Computed values

1. non-crystalline In–Ga–Zn oxide with [In]:[Ga]:[Zn] = 3:2:1, O atom (neighbours In at 2.06 Å (which has 6 O), In at 2.07 Å (4 O), In at 2.21 Å (6 O); 3.05 Å from the defect) at an O vacancy holding one H (charge 0; as H on metal; the missing O was bonded to 2 In, 1 Ga and 1 Zn; nearest metals Ga at 1.9 Å, In at 2.4 Å, Zn at 2.5 Å, In at 2.6 Å and In at 3.6 Å): HSE06 on r²SCAN geometries (remark: a learned potential made the glass; it may ionize in a larger cell; this form is never the stable one in HSE06) site-projected s spin magnetisation (PAW sphere) 0.006 electrons, p spin population ρp inside the atom's PAW sphere 0.077 electrons
2. amorphous In-Ga-Zn oxide (In:Ga:Zn = 2:1:2), O atom (neighbours Zn at 1.98 Å (which has 4 O), Zn at 2.03 Å (5 O), In at 2.15 Å (6 O), In at 2.23 Å (5 O); 2.99 Å from the defect) at interstitial H (charge -1; as H on metal; nearest metals Zn at 1.8 Å, In at 1.8 Å, Zn at 3.0 Å, Ga at 3.0 Å and In at 3.0 Å): LAK on r²SCAN geometries (remark: such values missed their lab check; a learned potential made the glass; usually not the lowest form at this charge; includes a lasting rearrangement of the glass) ¹⁷O NMR quadrupolar coupling parameter C_Q 1.97 MHz, η (EFG) 0.74
3. OH-terminated amorphous Al₂O₃ (7.2 OH nm⁻²), reaction C3H7Cl2Si* + H2 → C3H8Cl2Si + H* at a full inhibitor layer of trichloro(propyl)silane (bound by Si(nPr)Cl3 + H* → SiC3H7Cl2* + HCl; 2.7 per nm²), 1.11 nm² supercell, gas pressure 10 Pa: transition-state theory on HSE06-D3(BJ)//r²SCAN+rVV10 (remark: r2SCAN+rVV10 missed its lab check on layers' densities and losses; a higher saddle may lie on the way; one patch of a glass that a learned potential made; other bonds change too; the loss may only thin the layer; the slab has a lower form) base-10 logarithm of the per-site net rate in s⁻¹ at 150 °C, assuming no competing reactions -21.2, base-10 logarithm of the per-site net rate in s⁻¹ at 250 °C, assuming no competing reactions -16.7, base-10 logarithm of the per-site net rate in s⁻¹ at 350 °C, assuming no competing reactions -13.6, base-10 logarithm of the per-site net rate in s⁻¹ at 450 °C, assuming no competing reactions -11.4
4. second transition state in the aqueous cleavage of the Si-O bond of Si(OH)-O at a corner of the prism Si6O9, on the edge between its two triangles, whose other corners bear H (a cluster model of SiO2) by water, 3 further explicit waters, in pure water, associative path; at this point: 2 H transfers: ωB97M-V/SMD//B3LYP-D4 Si(central)–O(leaving) Wiberg index 0.62, central Si atomic charge (IAO) 1.87 e, IAO charge on the leaving O -1.01 e